DFT results

r²SCAN, harmonic run on Sr4HfTiO8 (Cmmm) finished: r2SCAN wavenumber of the lowest Γ-point optical phonon (negative when imaginary) = -52 1/cm, largest vibrational wavenumber at the Brillouin-zone centre (r2SCAN, LO shift omitted) = 848 1/cm, r2SCAN frequency of the softest cell-doubling mode (imaginary shown as negative) = -53 1/cm, frequency of the most unstable phonon mode from r2SCAN (negative, or 0 if all modes are stable) = -53 1/cm, highest phonon frequency calculated with r2SCAN = 848 1/cm
DFT (r2SCAN) run on Co2 N3 Sc1 Sr2 (P2/m, No. 10) finished: theoretical minimum direct band gap = 0.21 eV